First-principles data

a-SiO$_2$ (4.1 OH/nm²), reaction O-H* + Ru(acac)3 → O-Ru(acac)2* + Hacac (Ru(acac)3 = tris(acetylacetonato)ruthenium) at a full inhibitor layer of bis(dimethylamino)dimethylsilane (bound by SiMe2(NMe2)2 + H* → SiC4H12N* + C2H7N; 2.1 per nm²), less one molecule per cell,, 1.45 nm² cell, gas at 10 Pa
functional: transition-state theory on optB88-vdW//r2SCAN+rVV10
remark: not checked against measurements; one patch of a glass that a learned potential made; the reference layer relaxed to a lower form; the slab has a lower form; with estimated vibrations
lg(r$_{net}$ / s⁻¹) per site, competing pathways excluded, T = 150 °C: -6.3
lg(r$_{net}$ / s⁻¹) per site, competing pathways excluded, T = 250 °C: -2.3
lg(r$_{net}$ / s⁻¹) per site, competing pathways excluded, T = 350 °C: -2.0

bare Cu(111), tris(tert-butoxy)(hydroxy)silane adsorbed on a full inhibitor layer of butanethiol (bound by BuSH → C4H9S* + ½ H2; 6.1 per nm²), 1.48 nm² cell
functional: r2SCAN+rVV10
remark: not checked against measurements
molecular E$_{ads}$, negative for exothermic adsorption: -0.57 eV

Si(100)-(2×1), with one NH2 and one H on each dimer, and every NH2 on the same side of the row, reaction Si-H* + MoOCl4 → Si-Cl* + MoHOCl3, 1.18 nm² cell
functional: HSE06-D3(BJ)//r2SCAN+rVV10
remark: r2SCAN+rVV10 missed its lab check on barriers; its electronic state is in doubt
transition-state energy relative to the separated reactants: -0.71 eV

clean (110) facet of W, reaction Hf(NMe2)4 → Hf(NMe2)3* + NMe2* (Hf(NMe2)4 = tetrakis(dimethylamido)hafnium) at a full inhibitor layer of imidazole (bound by imidazole → C3H3N2* + ½ H2; 6.1 per nm²), less one molecule per cell,, 1.48 nm² cell, gas at 10 Pa
functional: transition-state theory on optB88-vdW//r2SCAN+rVV10
remark: not checked against measurements; the inhibitors move aside, over an unknown barrier; the product can fall back, so it assumes a further step that takes 1 s; with estimated vibrations
lg(r$_{net}$ / s⁻¹) per site, competing pathways excluded, T = 150 °C: -36.7
lg(r$_{net}$ / s⁻¹) per site, competing pathways excluded, T = 250 °C: -33.5
lg(r$_{net}$ / s⁻¹) per site, competing pathways excluded, T = 350 °C: -31.2